Formula; Symmetry; Method; Result
NbCoPtAl; F222; MACE-MPA-0 (machine-learned potential); "isotropic shear modulus μ (Hill approximation) 61.78 GPa; Hill-averaged Young's modulus 167.5 GPa; elastic modulus C11 249.8 GPa; elastic modulus C12 176.0 GPa; elastic modulus C13 163.9 GPa; elastic modulus C33 239.7 GPa"
Co4Pt6Ni2Cu3Au; P1; EAM (force field); "isotropic shear modulus μ (Hill approximation) 53.49 GPa; Hill-averaged Young's modulus 147.2 GPa; highest Γ-point phonon frequency of the simulation cell 273.3 cm⁻¹; mixing enthalpy with respect to C2/m Co2Pt3NiCu2 and C2/m Co2Pt3NiAu2 -3.096 meV per atom; Voigt-Reuss-Hill Poisson ratio ν_VRH 0.376; vL (polycrystal) 4.154 km/s"
Mo2Pd10Cu3Ag; Amm2; EAM (force field); "isotropic shear modulus μ (Hill approximation) 35.91 GPa; Hill-averaged Young's modulus 100.1 GPa; highest Γ-point phonon frequency of the simulation cell 216.3 cm⁻¹; mixing enthalpy with respect to I4/mmm MoPd5Ag2 and I4/mmm MoPd5Cu2 5.873 meV per atom; Voigt-Reuss-Hill Poisson ratio ν_VRH 0.393; vL (polycrystal) 4.337 km/s"
Ta2RuN3; P-62m; PET-OMAD-S (machine-learned potential); "isotropic shear modulus μ (Hill approximation) 129.6 GPa; Hill-averaged Young's modulus 342.6 GPa; elastic modulus C11 464.7 GPa; elastic modulus C12 287.1 GPa; elastic modulus C13 167.1 GPa; elastic modulus C33 720.8 GPa"
MgCoB; P4/nmm; MACE-MPA-0 (machine-learned potential); "isotropic shear modulus μ (Hill approximation) 66.77 GPa; Hill-averaged Young's modulus 159.4 GPa; elastic modulus C11 173.8 GPa; elastic modulus C12 34.03 GPa; elastic modulus C13 57.55 GPa; elastic modulus C33 136.1 GPa"
HfZr3Ir2Ga6; R3m; PET-OMat-S (machine-learned potential); "isotropic shear modulus μ (Hill approximation) 69.70 GPa; Hill-averaged Young's modulus 179.3 GPa; highest Γ-point phonon frequency of the simulation cell 293.3 cm⁻¹; mixing enthalpy with respect to R-3m Hf2IrGa3 and R-3m Zr2IrGa3 0.520 meV per atom; Voigt-Reuss-Hill Poisson ratio ν_VRH 0.286; vL (polycrystal) 4.779 km/s"
Ni2Pt2Al3Si5; Fmm2; MACE-MPA-0 (machine-learned potential); "isotropic shear modulus μ (Hill approximation) 46.76 GPa; Hill-averaged Young's modulus 126.8 GPa; highest Γ-point phonon frequency of the simulation cell 351.9 cm⁻¹; mixing enthalpy with respect to P4/mmm NiPtAl4 and P4/mmm NiPtSi4 -98.64 meV per atom; Voigt-Reuss-Hill Poisson ratio ν_VRH 0.356; vL (polycrystal) 5.620 km/s"
FeRuP2; C2; PET-OMat-S (machine-learned potential); "isotropic shear modulus μ (Hill approximation) 43.35 GPa; Hill-averaged Young's modulus 120.5 GPa; mixing enthalpy with respect to Immm RuP and Immm FeP 52.35 meV per atom; Voigt-Reuss-Hill Poisson ratio ν_VRH 0.390; vL (polycrystal) 5.839 km/s; S-wave velocity of the polycrystalline material 2.480 km/s"
VPd2Au; R3m; MACE-MPA-0 (machine-learned potential); "isotropic shear modulus μ (Hill approximation) 35.72 GPa; Hill-averaged Young's modulus 99.07 GPa; elastic modulus C11 203.6 GPa; elastic modulus C12 132.4 GPa; elastic modulus C13 101.4 GPa; elastic modulus C33 234.9 GPa"
IrCoGa2; P4/mmm; PET-OMat-S (machine-learned potential); "isotropic shear modulus μ (Hill approximation) 70.85 GPa; Hill-averaged Young's modulus 188.8 GPa; elastic modulus C11 272.2 GPa; elastic modulus C12 149.1 GPa; elastic modulus C13 143.7 GPa; elastic modulus C33 273.4 GPa"
CeU3B3C5; Pmm2; SevenNet-0 (machine-learned potential); "isotropic shear modulus μ (Hill approximation) 74.50 GPa; Hill-averaged Young's modulus 194.8 GPa; highest Γ-point phonon frequency of the simulation cell 1003 cm⁻¹; Voigt-Reuss-Hill Poisson ratio ν_VRH 0.307; vL (polycrystal) 4.946 km/s; S-wave velocity of the polycrystalline material 2.609 km/s"
Hg8N4ICl3; P-3m1; PET-OMat-S (machine-learned potential); "isotropic shear modulus μ (Hill approximation) 13.00 GPa; Hill-averaged Young's modulus 35.63 GPa; highest Γ-point phonon frequency of the simulation cell 664.8 cm⁻¹; Voigt-Reuss-Hill Poisson ratio ν_VRH 0.370; vL (polycrystal) 3.025 km/s; S-wave velocity of the polycrystalline material 1.372 km/s"
TaPtIn; F-43m; HSE06; "isotropic shear modulus μ (Hill approximation) 77.59 GPa; Hill-averaged Young's modulus 203.3 GPa; elastic modulus C11 264.4 GPa; elastic modulus C12 135.2 GPa; elastic modulus C44 87.74 GPa; Voigt-Reuss-Hill Poisson ratio ν_VRH 0.310"
Ca2LaRh; Cmcm; PET-OMAD-S (machine-learned potential); "isotropic shear modulus μ (Hill approximation) 17.06 GPa; Hill-averaged Young's modulus 42.93 GPa; Voigt-Reuss-Hill Poisson ratio ν_VRH 0.258; vL (polycrystal) 3.450 km/s; S-wave velocity of the polycrystalline material 1.969 km/s; ΘD (elastic) 208.8 K"
La2AlSi; Pmc2_1; PET-OMAD-S (machine-learned potential); "isotropic shear modulus μ (Hill approximation) 24.19 GPa; Hill-averaged Young's modulus 63.52 GPa; Voigt-Reuss-Hill Poisson ratio ν_VRH 0.313; vL (polycrystal) 4.112 km/s; S-wave velocity of the polycrystalline material 2.146 km/s; ΘD (elastic) 240.4 K"
Cu3Au5In; Imm2; PET-MAD-S 1.6 (machine-learned potential); "isotropic shear modulus μ (Hill approximation) 20.21 GPa; Hill-averaged Young's modulus 57.25 GPa; highest Γ-point phonon frequency of the simulation cell 169.3 cm⁻¹; mixing enthalpy with respect to I4/mmm Cu8In and I4/mmm Au8In -17.68 meV per atom; Voigt-Reuss-Hill Poisson ratio ν_VRH 0.416; vL (polycrystal) 3.095 km/s"
MnFe2CoNi6; P21/m; MEAM (force field); "isotropic shear modulus μ (Hill approximation) 77.82 GPa; Hill-averaged Young's modulus 204.8 GPa; highest Γ-point phonon frequency of the simulation cell 297.0 cm⁻¹; mixing enthalpy with respect to P21/m MnFe3Ni6 and P21/m MnCo3Ni6 -10.55 meV per atom; Voigt-Reuss-Hill Poisson ratio ν_VRH 0.316; vL (polycrystal) 5.844 km/s"
BaSrW2O8; I-4m2; PBEsol; "isotropic shear modulus μ (Hill approximation) 18.29 GPa; Hill-averaged Young's modulus 49.87 GPa; elastic modulus C11 112.0 GPa; elastic modulus C12 21.59 GPa; elastic modulus C13 36.32 GPa"
Pd7Pb8; P2/m; PET-MAD-S 1.6 (machine-learned potential); "isotropic shear modulus μ (Hill approximation) 23.42 GPa; Hill-averaged Young's modulus 63.73 GPa; highest Γ-point phonon frequency of the simulation cell 169.1 cm⁻¹; Voigt-Reuss-Hill Poisson ratio ν_VRH 0.361; vL (polycrystal) 2.993 km/s; S-wave velocity of the polycrystalline material 1.398 km/s"
Pd2Co2Ni2Si2Ge; Pm; SevenNet-0 (machine-learned potential); "isotropic shear modulus μ (Hill approximation) 46.60 GPa; Hill-averaged Young's modulus 129.1 GPa; highest Γ-point phonon frequency of the simulation cell 385.0 cm⁻¹; mixing enthalpy with respect to Amm2 Pd2Co2Ni2Ge3 and Amm2 Pd2Co2Ni2Si3 -10.22 meV per atom; Voigt-Reuss-Hill Poisson ratio ν_VRH 0.385; vL (polycrystal) 5.410 km/s"
Sc3AlO6; Cmc2_1; MACE-MPA-0 (machine-learned potential); "isotropic shear modulus μ (Hill approximation) 35.73 GPa; Hill-averaged Young's modulus 99.45 GPa; Voigt-Reuss-Hill Poisson ratio ν_VRH 0.392"
ScSeCl; Pmmn; PET-MAD-S 1.6+D3(BJ) (machine-learned potential); "isotropic shear modulus μ (Hill approximation) 18.62 GPa; Hill-averaged Young's modulus 46.17 GPa; Voigt-Reuss-Hill Poisson ratio ν_VRH 0.240"
CsTlZn2Sb2; P-3m1; PBEsol; "isotropic shear modulus μ (Hill approximation) 17.15 GPa; Hill-averaged Young's modulus 43.35 GPa; elastic modulus C11 74.66 GPa; elastic modulus C12 30.20 GPa; elastic modulus C13 16.78 GPa"
YPt2In; P2_1/m; PBEsol; "isotropic shear modulus μ (Hill approximation) 35.32 GPa; Hill-averaged Young's modulus 97.17 GPa; Voigt-Reuss-Hill Poisson ratio ν_VRH 0.376; vL (polycrystal) 3.759 km/s; S-wave velocity of the polycrystalline material 1.679 km/s; ΘD (elastic) 208.9 K"
Ti2WCo3Ge3; Amm2; MACE-MPA-0 (machine-learned potential); "isotropic shear modulus μ (Hill approximation) 79.69 GPa; Hill-averaged Young's modulus 211.9 GPa; Voigt-Reuss-Hill Poisson ratio ν_VRH 0.329; vL (polycrystal) 5.839 km/s; S-wave velocity of the polycrystalline material 2.945 km/s; ΘD (elastic) 412.5 K"
Nb2VW9; Immm; PBEsol; "isotropic shear modulus μ (Hill approximation) 130.4 GPa; Hill-averaged Young's modulus 340.2 GPa; highest Γ-point phonon frequency of the simulation cell 274.6 cm⁻¹; mixing enthalpy with respect to Fm-3m VW3 and Fm-3m NbW3 9.015 meV per atom; Voigt-Reuss-Hill Poisson ratio ν_VRH 0.304; vL (polycrystal) 5.273 km/s"
Y3Sc2GaSe6; Cm; MACE-MPA-0 (machine-learned potential); "isotropic shear modulus μ (Hill approximation) 34.50 GPa; Hill-averaged Young's modulus 88.09 GPa; highest Γ-point phonon frequency of the simulation cell 190.5 cm⁻¹; mixing enthalpy with respect to R3m YScSe2 and R3m YGaSe2 5.225 meV per atom; Voigt-Reuss-Hill Poisson ratio ν_VRH 0.277; vL (polycrystal) 4.585 km/s"
RbKNaCuF6; F-43m; vdW-DF2; "isotropic shear modulus μ (Hill approximation) 26.61 GPa; Hill-averaged Young's modulus 67.07 GPa; highest Γ-point phonon frequency of the simulation cell 458.2 cm⁻¹; maximum local spin moment 1.056 Bohr magnetons; Voigt-Reuss-Hill Poisson ratio ν_VRH 0.260; vL (polycrystal) 4.801 km/s"
Zr3Nb3Au2; R32; MACE-MPA-0 (machine-learned potential); "isotropic shear modulus μ (Hill approximation) 49.74 GPa; Hill-averaged Young's modulus 132.8 GPa; highest Γ-point phonon frequency of the simulation cell 133.8 cm⁻¹; mixing enthalpy with respect to Pm-3n Nb3Au and Pm-3n Zr3Au 36.41 meV per atom; Voigt-Reuss-Hill Poisson ratio ν_VRH 0.334; vL (polycrystal) 4.410 km/s"
Mg2CdHgZn4Te8; Amm2; MACE-MPA-0 (machine-learned potential); "isotropic shear modulus μ (Hill approximation) 15.51 GPa; Hill-averaged Young's modulus 41.09 GPa; highest Γ-point phonon frequency of the simulation cell 248.1 cm⁻¹; mixing enthalpy with respect to I-42m MgCdZn2Te4 and I-42m MgHgZn2Te4 -0.025 meV per atom; Voigt-Reuss-Hill Poisson ratio ν_VRH 0.325; vL (polycrystal) 3.384 km/s"
Cu4Al2InBS8; C2; PET-OMAD-S (machine-learned potential); "isotropic shear modulus μ (Hill approximation) 34.04 GPa; Hill-averaged Young's modulus 90.28 GPa; highest Γ-point phonon frequency of the simulation cell 563.0 cm⁻¹; mixing enthalpy with respect to I-4 Cu2AlBS4 and I-4 Cu2AlInS4 36.56 meV per atom; Voigt-Reuss-Hill Poisson ratio ν_VRH 0.326; vL (polycrystal) 5.677 km/s"
AlSeCl; P3m1; r2SCAN+D3(BJ); "isotropic shear modulus μ (Hill approximation) 14.34 GPa; Hill-averaged Young's modulus 36.02 GPa; elastic modulus C11 80.58 GPa; elastic modulus C12 23.62 GPa; elastic modulus C13 5.25 GPa; elastic modulus C33 28.08 GPa"